DFT results

Within rev-vdW-DF2//r²SCAN+rVV10, the reaction C (adatom) + Si (top layer) → C (top layer) + Si (adatom) (an adatom's exchange into the top layer) on clean (2×1)-reconstructed Si$_{0.75}$Ge$_{0.25}$(001) under −1.0% epitaxial strain, matched to Si (surface supercell of 2.36 nm²) (remark: not checked against measurements; one random arrangement of the alloy) is found to have an activation barrier of 0.91 eV and a reverse barrier of 1.18 eV.

Within HSE06 on r²SCAN geometries, a Ga atom (bonded to 4 O at 1.79 to 1.89 Å) in low-density a-InGaZnO$_4$ model with ρ = 5.24 g·cm⁻³ (pristine, quenched model 8) (remark: such values missed their lab check; a learned potential made the glass) is found to have a quadrupole coupling C_Q of ⁷¹Ga of 19.1 MHz.

Within scalar-relativistic ωB97M-V, a pair of neutral He and Zn atoms in vacuum (lowest electronic state found, relative to the separated-atom limit) (remark: not checked against measurements) is found to have an interaction energy (2 Å apart) of 0.637 eV, an interaction energy (2.2 Å apart) of 0.375 eV, an interaction energy (2.4 Å apart) of 0.216 eV, an interaction energy (2.6 Å apart) of 0.121 eV, an interaction energy (2.8 Å apart) of 0.065 eV and an interaction energy (3 Å apart) of 0.034 eV.

the reaction CCHC(C)CHC* → CCHCCHC* + C* on Ru(10-11) was studied in r²SCAN+rVV10//rev-vdW-DF2 (remark: the same calculation in rev-vdW-DF2 missed its lab check), where its activation barrier from the adsorbed reactant equals 1.77 eV.

Within optB88-vdW//rev-vdW-DF2, the dissociation of adsorbed SiF$_2$N(CH$_3$)$_2$ into adsorbed SiFN(CH$_3$)$_2$ and adsorbed F on the Ru/Si-terminated (110) surface of CsCl-type RuSi (remark: the same calculation in rev-vdW-DF2 missed its lab check) is found to have an activation barrier from the adsorbed reactant of 0.89 eV.

bcc-Mo(110)/TaN/bcc-Mo(110) with a roughly 10 Å melt-quenched TaN layer (most stable of 3 small samples, stacking sequence given bottom to top, close-packed rows aligned) was studied in PBEsol (remark: the same calculation in r2SCAN missed its lab check; a learned potential made the glass), where its rigid work of separation (at the weakest rigid cut) equals 4.86 J/m², its relaxed work of separation (at the weakest rigid cut) equals 3.88 J/m², its rigid work of separation (between the lower Mo and the TaN) equals 4.86 J/m² and its rigid work of separation (between the TaN and the upper Mo) equals 5.86 J/m².

WF$_6$ adsorbed on the clean RuAl(110) surface (non-dissociative adsorption, θ = 1.00 nm⁻²) was studied in vdW-DF2 (remark: partly dissociated, with a bond stretched by over 18%; at best metastable, as a reacted form is lower in r2SCAN+rVV10), where its shortest bond from adsorbate W to surface Ru equals 2.41 Å.

the gas-phase dissociative ionization e⁻ + RuBr2(CO)2 → RuBr(CO)2 + Br⁺ + 2 e⁻ was studied in ωB97M-V//ωB97X-D3(BJ) (remark: not checked against measurements), where its thermochemical threshold energy at 0 K equals 14.03 eV.

the reaction between surface-bound TaNBr$_4$ and one hydrogen adatom to give TaNBr$_3$ and HBr, both adsorbed, on the N-terminated (10$\bar{1}$1) face of epsilon-phase TaN was studied in harmonic transition-state theory on r²SCAN+rVV10//rev-vdW-DF2 (remark: the same calculation in rev-vdW-DF2 missed its lab check on barriers; close to its periodic image, so may depend on the cell's size; the barrier may be far too high, as the path may not begin at the reactant's lowest pose; only an estimate, as no saddle converged), where its log10 of the forward rate constant in s⁻¹ (200 °C, per site at unit coverages) equals -24.6, its log10 of the forward rate constant in s⁻¹ (300 °C, per site at unit coverages) equals -18.0, its log10 of the forward rate constant in s⁻¹ (400 °C, per site at unit coverages) equals -13.4 and its log10 of the backward rate constant in s⁻¹ (300 °C, per site at unit coverages) equals -5.8.

the gas-phase reaction Sn(iPr)(NMe2)3 + H2O → Sn(iPr)(NMe2)2(OH) + HNMe2 was studied in transition-state theory on PBE0-D3(BJ) (remark: not checked against measurements; the reactants first form a complex; the barrier from the reactants' complex may be much higher), where its log10 of the rate per molecule in s⁻¹ under 100 Pa of the co-reactant (200 °C) equals 2.3, its log10 of the rate per molecule in s⁻¹ under 100 Pa of the co-reactant (300 °C) equals 2.3 and its log10 of the rate per molecule in s⁻¹ under 100 Pa of the co-reactant (400 °C) equals 2.4.

Within ωB97M-V/SMD//B3LYP-D4, the aqueous cleavage of the Mo-O bond of MoO2(OH)-OMoO2OH (a cluster model of MoO3) by NH2OH (by its O) (3 further explicit waters, etchant at 1 mol/L, a path on which the metal first binds the new group) (remark: this method missed its lab check; includes the metal's uptake of water; the metal may hold too few waters; forms with a further bridge, which can be much lower, were left out) is found to have an electronic energy of the reactant complex relative to the separated reactants of -109.9 kJ/mol, an electronic energy of the first transition state relative to the separated reactants (Mo-O forms and H transfer) of -83.4 kJ/mol, an electronic energy of the intermediate relative to the separated reactants (with the bond whole and a new group other than water on the metal) of -93.4 kJ/mol, an electronic energy of the second transition state relative to the separated reactants (Mo-O breaks and H transfer) of -52.8 kJ/mol and an electronic energy of the product complex relative to the separated reactants of -64.1 kJ/mol.

Within r2SCAN, an O atom (bonded to 2 In and 2 Zn; 3.90 Å from the defect) at an O vacancy holding two H (charge 0; as two H on metals; the missing O was bonded to 1 In, 2 Ga and 1 Zn; nearest metals Zn at 1.9 Å, Ga at 2.0 Å, In at 2.2 Å, Ga at 3.0 Å and Ga at 3.2 Å) in In-Ga-Zn oxide (amorphous, 1:2:1 metal atomic ratio) (remark: such values missed their lab check; a learned potential made the glass; includes a lasting rearrangement of the glass) is found to have a quadrupole coupling C_Q of ¹⁷O of -1.75 MHz and a field-gradient asymmetry η of 0.17.

The reaction [C4H9S]* + HfCl4 → Cl* + [C4H9S]HfCl3 at a full inhibitor layer of butanethiol (bound by BuSH + OH* → C4H9S* + H2O; 2.7 per nm²) on amorphous TiO2 with 4.1 OH per nm² (1.46 nm² cell) was studied in rev-vdW-DF2//r²SCAN+rVV10 (remark: not checked against measurements; in the adsorbed product the ligand only bridges to the surface; one patch of a glass that a learned potential made), where its reaction energy (from the separated reactants to the adsorbed products) equals -1.17 eV.

an isolated pair of neutral Br and Os atoms (lowest electronic state found, spin-unrestricted) was studied in scalar-relativistic MP2 (remark: unlike r2SCAN's), where its net number of unpaired spins (1.5 Å apart) equals 1.

the reaction CCCHO* → CHCC* + O* on Cu(111) was studied in rev-vdW-DF2 (remark: this method missed its lab check), where its activation barrier from the adsorbed reactant equals 1.57 eV.

Within LAK on r²SCAN geometries, an In atom (bonded to 5 O; to 6 O without the defect; 3.17 Å from the defect) at interstitial H (charge -1; as a hydroxyl; nearest metals In at 2.5 Å, Ga at 2.5 Å, In at 2.6 Å, In at 2.6 Å and In at 2.9 Å) in amorphous In-Ga oxide (In:Ga = 2:1) (remark: such values missed their lab check, which had only other elements; a learned potential made the glass; it may ionize in a larger cell; metals trap two of the electrons, and in HSE06 such forms are almost never as stable as charge +1; includes a lasting rearrangement of the glass) is found to have a quadrupole coupling C_Q of ¹¹⁵In of 195 MHz.

Within r²SCAN+rVV10, the reaction HfCp2Me2 → Hf(C5H5)2Me* + Me* (with further changes of bonds; HfCp2Me2 = bis(cyclopentadienyl)dimethylhafnium) on bare C54 TiSi$_2$(001) surface (supercell area of 1.57 nm²) (remark: this method missed its lab check on barriers; a lower path may exist; the slab has a lower form) is found to have a transition-state energy (relative to the separated reactants) of -0.72 eV.

m-phase ZrO$_2$ (P21/c) with a tellurium content of 3.12% of all cations (zero pressure, one Zr$_{31}$TeO$_{64}$ SQS) was studied in HSE06 on r²SCAN+rVV10 geometries (remark: not checked against measurements), where its calculated band gap (counting any defect levels) equals 4.3 eV.

A Si atom (in C3H7Cl2Si; bonded to C and 2 Cl, and to O of the surface) of reacted Si(nPr)Cl3 (split into C3H7Cl2Si (on O) and Cl (with no bond to the surface)) on amorphous Al2O3 with 7.2 OH per nm² (coverage 0.90 per nm²) was studied in HSE06 ΔSCF on r²SCAN+rVV10 geometries (remark: its lab check passed, but had no case like this; one small patch, and a learned potential made the glass; the surface is metastable, as it has a lower form; other products may be lower), where its core-level Si 2p3/2 binding energy (from the vacuum level of the adsorbate-free surface, calibrated to one measured line) equals 108.10 eV.

The step along [011] on the (100) surface of Al (Fm-3m) (unreconstructed, one layer high, from the vicinal (3 -1 1) surface with terraces 4.3 Å wide) was studied in RPBE on rescaled PBEsol geometries (remark: the same calculation in r2SCAN+rVV10 missed its lab check; not converged with the slab's thickness or the k-mesh), where its step formation energy per period equals 93 meV and its step formation energy per length equals 32.5 meV/Å.

Within HSE06 on r²SCAN geometries, an O atom (bonded to 2 Ga and 2 Zn; 2.82 Å from the defect) at an O vacancy holding one H (charge +1; as H on metal; the missing O was bonded to 1 In and 2 Ga; nearest metals In at 1.9 Å, Ga at 2.4 Å, Ga at 2.7 Å, Zn at 3.2 Å and Zn at 3.3 Å) in In-Ga-Zn oxide (amorphous, 2:1:1 metal atomic ratio) (remark: such values missed their lab check; a learned potential made the glass; the sign means little, as η is near 1) is found to have a quadrupole coupling C_Q of ¹⁷O of 3.19 MHz.

Within transition-state theory on optB88-vdW//r²SCAN+rVV10, the reaction [C2H3O2]* + WCl5 → Cl* + [C2H3O2]WCl4 at a full inhibitor layer of acetic acid (bound by AcOH + OH* → C2H3O2* + H2O; 3.4 per nm²), less one molecule per cell, on amorphous SiO$_2$ with 4.1×10¹⁴ OH/cm² (supercell area 1.45 nm², p$_{gas}$ = 10 Pa) (remark: not checked against measurements; an unconfirmed saddle; one patch of a glass that a learned potential made; the slab has a lower form; with estimated vibrations) is found to have a log10 of the net rate per site in s⁻¹, ignoring competing reactions (250 °C) of -4.3, a log10 of the net rate per site in s⁻¹, ignoring competing reactions (400 °C) of -3.5 and a log10 of the net rate per site in s⁻¹, ignoring competing reactions (550 °C) of -3.0.

a polar tetragonal (P4mm) PbTiO$_3$(001) slab between the (001) faces of two short-circuited vanadium electrodes (16 cation planes thick, ending in TiO2 below and PbO above, bcc V strained to fit the film, abrupt single-domain model, polarized away from the top interface) was studied in PBEsol on r²SCAN+rVV10 geometries (remark: not checked against measurements; the electrode is strained by up to 7.9%; sensitive to the k-mesh; carriers spilled into the film in r2SCAN+rVV10, so barriers and fields reflect a pinned band edge, not the interface), where its out-of-plane electric field in the film (negative if it opposes the polarization) equals -1.0 MV/cm.

Within HSE06, the polar Pca2₁ phase of HfO$_2$ with 6.25 cat.% Gd and compensating vacancies on 1.56% of O sites (zero pressure, one Hf$_{30}$Gd$_2$O$_{63}$ SQS) (remark: not checked against measurements; 4f levels left out) is found to have a calculated band gap (counting any defect levels) of 5.0 eV.

The reaction Sn* + F* + CH4(g) → Sn(CH3)* + HF(g) at a top Sn atom (originally bonded to 6 F) on SnF$_4$(001) (cell area 1.65 nm²) was studied in r²SCAN+rVV10 (remark: not checked against measurements), where its reaction energy of the ligand's uptake equals 0.17 eV.

the monoanion [HfF$_3$(OH)$_2$(H$_2$O)]⁻ in water solution (octahedral coordination, spin singlet) was studied in B3LYP-D4/C-PCM with no outer waters, where its O-H bond length of the most positive H equals 0.971 Å, its zero-point energy equals 137.5 kJ/mol and its coordination number of Hf equals 6.

Within ωB97X-D3(BJ), gaseous GeCl2(NHMe2)⁻ (doublet, in loosely held pieces, anion of: dichloro(dimethylamine)germanium) is found to have a zero-point energy of 2.645 eV.

Within r²SCAN-D4/SMD//B3LYP-D4, the cleavage of the Ge–Ge bond in the Ge cluster model GeH(GeH$_3$)F-GeH$_3$ by aqueous HF$_2$⁻ (extra explicit waters: 3, etchant: 1 M, mechanism: associative) (remark: this method missed its lab check; no saddle was found, so a constrained structure stands in for it) is found to have a Gibbs energy of the first transition state relative to the separated reactants (Ge-F forms, 25 °C) of 39.3 kJ/mol and a Gibbs energy of the second transition state relative to the separated reactants (Ge-Ge breaks, 25 °C) of 132.2 kJ/mol.

The etch reaction MgO(s) + 2 Hhfac(g) → Mg(hfac)2(g) + H2O(g) of bulk MgO crystal (Fm-3m) was studied in rev-vdW-DF2//r²SCAN+rVV10 (remark: only r2SCAN+rVV10 has a lab check's verdict), where its overall reaction energy per atom removed equals -0.07 eV.

ordered Mg$_{0.5}$Cd$_{0.5}$Ag (Fm$\bar{3}$m) (crystal structure from r2SCAN) was studied in r²SCAN+SOC, where its mean Fermi velocity equals 14.5 ×10⁵ m/s.

A S$_{Si}$-O$_{i}$ pair in diamond cubic Si (Fd$\bar{3}$m) (charge +1, spin 1/2, about C1 symmetry, nucleus: O with 2 Si at 1.60 to 1.64 Å, part of the defect, 3.88 Å from the atom with the most spin) was studied in r²SCAN on HSE06 geometries, where its quadrupole coupling eQVzz/h of ¹⁷O equals -4.92 MHz and its net spin on the atom (in its Voronoi cell) equals 0.004 electrons.

K$_{i}$ in diamond (C) (in the lowest-energy configuration along its migration path) was studied in DD-r²SCAN (remark: the same calculation in r2SCAN missed its lab check), where its relaxation volume (charge +1, Fermi level at the valence band top) equals 18.1 Å³ and its relaxation volume (charge +1, Fermi level at the conduction band bottom) equals 19.0 Å³.